Calculated properties

Task: estimate the HSE06 (relaxed in HSE06) result for interstitial O in amorphous Ga-Zn-O with an Ga/Zn atomic ratio of 5/1 (remark: a learned potential made the glass; not checked against measurements; it may sooner change its charge at most sites; a lower hop is often missed).
Answer: standard deviation over sites of the lowest single-hop barrier (charge 0, the O-O bond passes to another pair of O) 0.22 eV

Q: What does HSE06 on r²SCAN geometries give for W on Si's site at the Si core of the Lomer edge dislocation in SiC (space group F-43m) (Burgers vector 1/2⟨110⟩, line along ⟨110⟩, glide plane (001), core structure: 5/7 ring, one defect per 12.3 Å of line) (remark: the same calculation in r2SCAN missed its lab check in Si; the crystal between the cell's cores is strongly sheared)?
A: The dislocation binding energy for a Fermi level 0.34 eV above the valence band maximum, positive if attractive is 1.40 eV and the dislocation binding energy for a Fermi level 2.18 eV above the valence band maximum, positive if attractive is 1.54 eV.

Task: estimate the rev-vdW-DF2 result for the loss of one F atom from adsorbed CH₃F to the Rh(100) surface, leaving CH₃* and F* (remark: a lower path, on which other bonds change too, may exist).
Answer: stretched C-F bond length in the TS geometry (bond breaking) 1.93 Å, imaginary frequency of the transition state (magnitude, rigid slab) 501 cm-1, q_ads(TS), net Bader charge -0.28 e and ZPE(TS) − ZPE(reactant state) -0.12 eV

Task: estimate the HISS result for an O vacancy near the interface of orthorhombic Hf0.5Zr0.5O2(100) on amorphous SiO2 (0.6 Å into the amorphous SiO2 from interface 1) (remark: one site in one model; shallow levels aren't counted; includes a wider rearrangement of the stack).
Answer: equilibrium defect charge state for EF at the orthorhombic Hf₀.₅Zr₀.₅O₂ VBM 2 e and stable charge state (EF at CBM of orthorhombic Hf₀.₅Zr₀.₅O₂) 0.00 e

Task: estimate the RPBE//r²SCAN+rVV10 result for the reaction Br(surface) + HF(g) → F(surface) + HBr(g) on partially F-substituted Si(100)-(2×1):Br (one Br per dimer atom, 1.7 Br nm⁻² exchanged for F) (1.18 nm² cell) (remark: r2SCAN+rVV10 missed its lab check on metals).
Answer: mean ΔE_rxn from zero up to this coverage -0.38 eV and mean ΔE_rxn from 0.8 nm⁻² up to this coverage -0.37 eV

Q: What does RPBE//rev-vdW-DF2 give for the reaction RuCl2(CO)3* → RuCl(CO)3* + Cl* on Al-terminated RuAl(100) precovered with 13.0 H per nm² (1.07 nm² cell) (remark: the layer rearranges into a higher form than its reference, and a lower one may exist; any barrier to entering the layer is left out)?
A: The transition-state energy referenced to the vapor-phase reactant is -2.78 eV.

Q: What does HSE06 give for an Al atom (bonded to 4 N at 1.87 to 1.91 Å; 2.3 Å from the defect's centre; 0.9 Å into the Al0.25Ga0.75N from the interface at the N face (000-1) of GaN) at interstitial H (charge +1; 2.3 Å into the Al0.25Ga0.75N from the interface at the N face (000-1) of GaN) in a stack of fully strained Al₀.₂₅Ga₀.₇₅N epilayer on GaN(0001) (remark: one small model of the interface; the alloy is an ordered stand-in)?
A: The net charge on Al from ground-state IAO population analysis is 1.10 e.

Task: estimate the HSE06 result for a complex of a magnesium monovacancy and a sodium atom occupying a magnesium lattice site (VMg–NaMg) in rock-salt MgO (charge -1, spin 1, about C2v symmetry, nucleus: Mg with 6 O at 2.02 to 2.17 Å, 2.17 Å from the atom with the most spin, mean of 2 alike) (remark: the isotropic part lacks core polarization).
Answer: ²⁵Mg A-tensor eigenvalue closest to zero 1.40 MHz, ²⁵Mg A-tensor eigenvalue ranked second by absolute value 2.86 MHz and largest-magnitude principal value of the ²⁵Mg hyperfine tensor 2.87 MHz

Q: What does r²SCAN+rVV10 give for Tb-doped monoclinic ZrO₂ (P21/c) with Tb on 12.5% of cation sites and charge-compensating vacancies on 3.12% of O sites (stress-free, one quasi-random Zr28Tb4O62 cell)?
A: The mean Bader net atomic charge on terbium is 2.20 e, the mean Bader net atomic charge on zirconium is 2.67 e and the mean Bader net atomic charge on oxygen is -1.35 e.

Task: estimate the PBE0-D3(BJ)//ωB97X-D3(BJ) result for the gas-phase dissociative electron attachment e⁻ + AsH(NEtMe)2 → AsH(NEtMe) + NEtMe⁻ (remark: not checked against measurements).
Answer: 0 K thermochemical threshold energy 1.66 eV

Task: estimate the HSE06 result for B on Al's site next to interstitial N in wurtzite AlN (space group P63mc) (charge +1, spin 1, about Cs symmetry, nucleus: N with 4 Al at 1.84 to 1.87 Å, 2.64 Å from the atom with the most spin) (remark: the ground state is unsure).
Answer: l = 1 component of the spin population in the atom's PAW sphere 0.030 electrons

Task: estimate the RPBE//r²SCAN+rVV10 result for the removal of one surface atom as SiH(g) on initially bare Si0.5Ge0.5(100), with buckled dimers (p(2×2)), after adsorbing 3.3 H per nm² (1.23 nm² cell) (remark: not checked against measurements; an upper bound; one random arrangement of the alloy).
Answer: E_removal (easiest site found, any ligands from the surface) 5.24 eV

Q: What does HSE06 ΔSCF on r²SCAN geometries give for an O atom (of a hydroxyl; neighbours Ga at 1.92 Å (which has 6 O), Zn at 2.03 Å (5 O), In at 2.59 Å (6 O); H at 0.984 Å; 0.98 Å from the defect) at interstitial H (charge +1; as a hydroxyl; nearest metals Ga at 2.4 Å, Zn at 2.4 Å, Zn at 2.7 Å, In at 3.0 Å and In at 3.2 Å) in non-crystalline In–Ga–Zn oxide with [In]:[Ga]:[Zn] = 3:1:1 (remark: a learned potential made the glass; without the cell's charged background, about 0.2 eV higher per unit of positive charge)?
A: The O 1s chemical shift in binding energy, referenced to the average of all O sites in the defect-free film is 1.45 eV.

Q: What does DD-PBE0 on HSE06 geometries give for a complex of a silicon atom occupying a boron lattice site and a beryllium atom occupying a boron lattice site (SiB–BeB) in h-BN (space group P6₃/mmc, no. 194) (at the measured lattice, charge +1, spin 1/2, about C1 symmetry, nucleus: N with 3 B at 1.44 to 1.48 Å, 2.51 Å from the atom with the most spin)?
A: The isotropic part of the nitrogen-14 hyperfine tensor is 2.30 MHz, the nitrogen-14 anisotropic hyperfine parameter (A∥ − a)/2 is 3.13 MHz, the ¹⁴N quadrupole coupling constant e²qQ/h is -0.30 MHz and the Voronoi spin population of the atom is 0.060 electrons.

Q: What does PBEsol on rescaled r²SCAN geometries give for a free-standing 1.3 nm thick (0001) film of TaN (space group P-6m2) (9 atomic layers, both faces Ta-terminated, with 6.7 H atoms/nm² adsorbed in an ordered layer on the top face, 300 K, current along [11-20]) (remark: not checked against measurements; a slightly lower magnetic state may exist)?
A: The ballistic conductance normalised to width is 5.36 G₀/nm, the ballistic conductance normalised to cross-sectional area is 0.321 ×10¹⁵ S/m², the ratio of ballistic conductance per cross-sectional area to that of the bulk is 6.92 and the (σ/τ)/(σ/τ)_bulk at equal constant τ is 5.95.

Q: What does binary-encounter-Bethe (BEB) theory on G0W0 levels//ωB97X-D3(BJ) give for gaseous NbI (name: niobium monoiodide) (remark: not checked against measurements)?
A: The total electron-impact ionization cross section at 8 eV is 0.287 Å², the total electron-impact ionization cross section at 10 eV is 1.53 Å², the total electron-impact ionization cross section at 12 eV is 3.60 Å², the total electron-impact ionization cross section at 15 eV is 6.27 Å², the total electron-impact ionization cross section at 20 eV is 9.23 Å² and the total electron-impact ionization cross section at 30 eV is 12.2 Å².

Task: estimate the HSE06 result for the oxygen vacancy near the interface between amorphous Al₂O₃ and ZnO(112̄0) (4.2 Å into the amorphous Al2O3 from interface 1, at a site bonded to 3 Al) (remark: one site in one model; one charge is only metastable; a lower structure may be missing; this method missed its lab check; includes rebonding).
Answer: mass-weighted distortion ΔQ (+2/0) 9.9 amu^½ Å

Q: What does r²SCAN+rVV10//rev-vdW-DF2 give for CH₂CH₂I on Cp-precovered Ir(111) (1.9 Cp/nm²) (1.61 nm² cell) (remark: the same calculation in rev-vdW-DF2 missed its lab check on clean surfaces; the layer has a lower arrangement that the search missed; the clean surface's cell may differ in width)?
A: The weakening of adsorption relative to the clean surface (positive if weaker) is 0.25 eV.

Q: What does r²SCAN ΔSCF on HSE06 geometries give for an As atom (bonded to 1 H at 1.50 Å, 1 Al at 2.45 Å, 1 Ga at 2.52 Å and 1 In at 2.65 Å; bonded to the added H; 1.4 Å into the In0.5Ga0.5As from the interface) at a regular As-As bond with added 2 H (charge 0; 1.2 Å into the In0.5Ga0.5As from the interface) in a stack of Al2O3 on As-terminated In0.5Ga0.5As(001) (remark: atoms' shifts narrowly missed their lab check; one small model of the interface; the alloy is an ordered stand-in; atoms move off their sites)?
A: The change in the same atom's As 3d binding energy on introducing the defect is 0.31 eV.

Q: What does DD-r²SCAN give for a complex of a scandium atom occupying a hafnium lattice site and a sulfur atom occupying an oxygen lattice site (ScHf–SO) in monoclinic HfO₂ (space group P2₁/c, no. 14) (in its lowest form at each charge) (remark: its two charges lie on unlike sites or axes; not checked against measurements)?
A: The transition level (+3/+1) above Ev is 2.10 eV, the pressure dependence of the (+3/+1) level above EV, d(ET − EV)/dP is 6 meV/GPa and the pressure coefficient of the energy separation from the (+3/+1) level up to the CBM is 2 meV/GPa.

Q: What does rev-vdW-DF2//r²SCAN+rVV10 give for the reaction Sr(dmae)2* → Sr vacancy + Sr(dmae)2(g) (dmae = 2-dimethylaminoethoxide) at a top Sr atom (originally bonded to 7 F) on SrF₂ (111) (1.29 nm² cell) (remark: not checked against measurements; crowded by its periodic images)?
A: The desorption energy of the etching product is 6.11 eV.

Task: estimate the harmonic transition-state theory on RPBE//rev-vdW-DF2 result for the reaction SiH2I2* → SiH2I* + I* on Si-terminated IrSi(011) (axes b < a < c) precovered with 4.4 PF3 per nm² (1.57 nm² cell) (remark: the reactant is unbound in this method, so this means little).
Answer: log10(kf/s⁻¹) at 200 °C -16.0, log10(kf/s⁻¹) at 300 °C -11.2 and log10(kf/s⁻¹) at 400 °C -7.8

Q: What does harmonic transition-state theory on optB88-vdW//rev-vdW-DF2 give for the reaction PH3* → PH2* + H* on Mo/Si-terminated tetragonal MoSi2(110) (remark: the same calculation in rev-vdW-DF2 missed its lab check on barriers)?
A: The log10(kf/s⁻¹) at 200 °C is 3.8, the log10(kf/s⁻¹) at 300 °C is 5.3, the log10(kf/s⁻¹) at 400 °C is 6.3, the base-10 logarithm of the per-site reverse rate constant in s⁻¹ at 300 °C and unit coverages is 6.6 and the log10 of the fraction of gas-phase collisions with the surface that lead to reaction at 300 °C is 0.0.

Q: What does RPBE//r²SCAN+rVV10 give for the reaction O-H* + Hf(NEtMe)4 → O-Hf(NEtMe)3* + HNEtMe (first ligand exchange) on a-Ta₂O₅ (4.7 OH/nm²) (1.27 nm² cell) (remark: not checked against measurements; one patch of a glass that a learned potential made)?
A: The reaction energy from separated reactants to separated products is -0.75 eV, the E(separated products) − E(separated reactants) at the best site found is -0.77 eV, the energy change on going from infinitely separated reactants to surface-bound products, before any desorb is 0.18 eV and the desorption energy of the gaseous byproduct is -0.94 eV.

Q: What does r²SCAN+rVV10 give for a surface In atom (bonded to 5 O, and to F of the adsorbate; 1.4 Å below the adsorbate-free surface's top heavy atom; one of 2 alike) beside reacted MoF6 (split into F5MoO (with O from the slab, on In) and F (on In)) on hydroxylated bixbyite In₂O₃(111) surface with 3.4 bridging OH groups per nm² (coverage 0.56 per nm²) (remark: other products may be lower)?
A: The minimum In–O bond length is 2.12 Å, the longest In–O bond is 2.25 Å and the surface–adsorbate In–F bond length is 2.19 Å.

Q: What does r2SCAN give for an In atom (bonded to 6 O; 2.59 Å from the defect) at two interstitial H from a split H2 (charge 0; as one H on metal and a hydroxyl; the metals nearest to either H are In at 1.8 Å, In at 2.6 Å, In at 2.6 Å, In at 2.6 Å and In at 2.7 Å) in non-crystalline In–Ga–Zn oxide with [In]:[Ga]:[Zn] = 4:1:1 (remark: such values missed their lab check, which had only other elements; a learned potential made the glass)?
A: The QCC C_Q for In-115 is -285 MHz and the EFG asymmetry parameter η is 0.19.

Q: What does binary-encounter-Bethe (BEB) theory on G0W0 levels//ωB97X-D3(BJ) give for gaseous Si2Me6 (name: hexamethyldisilane) (remark: this method missed its lab check)?
A: The total electron ionization (EI) cross-section maximum is 27.0 Å².

Task: estimate the r²SCAN+rVV10 result for a shorted capacitor of tetragonal (P4mm) PbZr0.5Ti0.5O3 (001) between TiN(001) electrodes (16 cation planes thick, ending in (Zr,Ti)O2 below and PbO above, ordered alloy, rock-salt TiN strained to fit the film, abrupt single-domain model, polarized toward the top interface) (remark: not checked against measurements; the electrode is strained by up to 5.5%; sensitive to spin).
Answer: Ez in the film (+z along the out-of-plane polarization) 0.2 MV/cm

Q: What does r²SCAN+rVV10 with spin–orbit coupling give for free-standing puckered GeSe ML with Si at one Ge site (remark: one charge is never the lowest in HSE06 (negative U); an unsure charge correction; such values missed their lab check)?
A: The double acceptor level (-1/-2) above Ev is 1.53 eV, the double acceptor level (-1/-2) below Ec is 0.04 eV and the absolute (-1/-2) transition level (vacuum level = 0) is -3.44 eV.

Task: estimate the HSE06 on r²SCAN geometries result for an O atom (bonded to 4 Zn; 3.41 Å from the defect) at an O vacancy (charge 0; the missing O was bonded to 2 In and 1 Zn; nearest metals In at 1.7 Å, In at 2.2 Å, Zn at 2.4 Å, In at 3.0 Å and In at 3.1 Å) in non-crystalline In–Ga–Zn oxide with [In]:[Ga]:[Zn] = 2:1:3 (remark: such values missed their lab check; a learned potential made the glass).
Answer: ¹⁷O NMR quadrupolar coupling parameter C_Q -2.14 MHz

Q: What does RPBE ΔSCF on r²SCAN+rVV10 geometries give for a C atom (bonded to 3 H and C; one of 6 alike) of intact adsorbed W(NtBu)2(NMe2)2 on clean Mo(110) (coverage 0.65 per nm²) (remark: not checked against measurements; partly dissociated, with a bond stretched by over 18%; at best metastable, as a reacted form is lower)?
A: The core-level C 1s binding-energy shift (relative to C bonded to 3 H and C in gaseous W(NtBu)2(NMe2)2, after adding the adsorbate-free surface's work function) is -0.92 eV.

Q: What does HSE06 ΔSCF on r²SCAN geometries give for a gold atom occupying a cadmium lattice site (AuCd) in zinc-blende CdTe (charge -1, atom: Te with 1 Au at 2.75 Å and 3 Cd at 2.81 Å, 2.7 Å from the defect) (remark: such values missed their lab check, which had only other elements)?
A: The Te 3d core-electron binding energy shift (ΔCEBE) relative to the pristine lattice is -0.44 eV.